Task: estimate the LAK on r2SCAN geometries result for an H atom (neighbours Zn at 1.57 Å (which has 2 O), In at 2.26 Å (5 O); nearest O at 2.68 and 2.80 Å) at an O vacancy holding two H (charge 0; as two H on metals; the missing O was bonded to 1 In, 1 Ga and 1 Zn; nearest metals Ga at 1.7 Å, Zn at 1.8 Å, In at 2.7 Å, Zn at 2.8 Å and In at 3.5 Å) in reduced-density amorphous InGaZnO4 (ρ = 5.24 g cm⁻³) (remark: such values missed their lab check, which had only other elements; a learned potential made the glass).
Answer: quadrupolar coupling C_Q(²H) 0.078 MHz and asymmetry parameter of the nuclear quadrupole interaction 0.09